{"formula": "(110) V4MoIr5 surface", "sg": "P4/mmm", "case": "5.8 Å film", "xc": "r2SCAN", "E_vac − EF [eV]": 4.87}
{"formula": "(100) V7Co surface", "sg": "I4/mmm", "case": "4.1 Å film", "xc": "PBEsol", "E_vac − EF [eV]": 4.67}
{"formula": "CoTi2Ge2", "sg": "P4/mbm", "case": "(100) surface, 6.1 Å film", "xc": "HSE06", "E_vac − EF [eV]": 4.25}
{"formula": "PtPd2Cu", "sg": "Cmcm", "case": "(001) surface, 9.6 Å film", "xc": "r2SCAN", "E_vac − EF [eV]": 5.23}
{"formula": "(11-20) Ta2CN surface", "sg": "P-6m2", "case": "4.5 Å film", "xc": "optB88-vdW", "E_vac − EF [eV]": 4.45}
{"formula": "(10-11) Ir2Pd3 surface", "sg": "R-3m", "case": "7.1 Å film", "xc": "HSE06", "E_vac − EF [eV]": 5.08}
{"formula": "(110) TiVCoAl surface", "sg": "F-43m", "case": "4.2 Å film", "xc": "r2SCAN+rVV10", "E_vac − EF [eV]": 4.14}
{"formula": "(010) MnFe3Co2 surface", "sg": "Cmmm", "case": "11.9 Å film", "xc": "r2SCAN+rVV10", "E_vac − EF [eV]": 4.86}
{"formula": "Y3PtPd2In3", "sg": "P-62m", "case": "(10-10) surface, 19.7 Å film", "xc": "PBEsol", "E_vac − EF [eV]": 3.46}
{"formula": "Ag2CuSbTe4", "sg": "I-42m", "case": "(100) surface, 15.5 Å film", "xc": "r2SCAN", "E_vac − EF [eV]": 4.99}
{"formula": "Ru3PtGeSi3", "case": "thin film exposing the (110) face, about 11 Å thick", "xc": "HISS", "E_vac − EF [eV]": 4.98}
{"formula": "Ca3Mg2Al7", "case": "thin film exposing the (100) face, about 14 Å thick (on the ordered crystal's own axes), with Cd for the outermost Al", "xc": "SCAN+rVV10", "remark": "doubtful: a label or description may not fit the structure that was computed", "E_vac − EF [eV]": 3.55}
{"formula": "(0001) MoZn3 surface", "sg": "P63/mmc", "case": "6.6 Å film", "xc": "r2SCAN", "E_vac − EF [eV]": 4.44}
{"formula": "(11-20) Sc3Sb2S surface", "sg": "P-3m1", "case": "3.9 Å film", "xc": "PBEsol", "E_vac − EF [eV]": 3.87}
{"formula": "(110) ZrInSn2 surface", "sg": "P4/mmm", "case": "10.9 Å film", "xc": "mBEEF", "E_vac − EF [eV]": 4.22}
{"formula": "(100) CaRhGa3 surface", "sg": "I4mm", "case": "6.3 Å film", "xc": "HSE06", "E_vac − EF [eV]": 3.83}
{"formula": "(10-10) SrMg2Au4Al surface", "sg": "R-3m", "case": "3.9 Å film", "xc": "r2SCAN", "E_vac − EF [eV]": 3.10}
{"formula": "NbPd", "sg": "P4/mmm", "case": "(110) surface, 11.8 Å film", "xc": "BLYP", "E_vac − EF [eV]": 3.93}
{"formula": "Pd2AgCu3", "case": "thin film exposing the (101) face, about 8 Å thick ({310} on the underlying cubic axes)", "xc": "PBEsol", "E_vac − EF [eV]": 4.62}
{"formula": "(10-10) Sc4Ru3Ga surface", "sg": "R-3m", "case": "3.9 Å film", "xc": "r2SCAN", "E_vac − EF [eV]": 3.09}
{"formula": "(010) Sr3Ga4 surface", "sg": "Immm", "case": "7.1 Å film", "xc": "HSE06", "E_vac − EF [eV]": 3.15}
{"formula": "(010) Ti5Nb surface", "sg": "Amm2", "case": "9.8 Å film", "xc": "r2SCAN+SOC", "E_vac − EF [eV]": 3.34}
{"formula": "(100) YB surface", "sg": "Cmcm", "case": "5.3 Å film", "xc": "r2SCAN+D3(BJ)", "E_vac − EF [eV]": 3.69}
{"formula": "YGa3Al2", "sg": "P-3m1", "case": "(10-10) surface, 11.7 Å film", "xc": "MS0", "E_vac − EF [eV]": 4.21}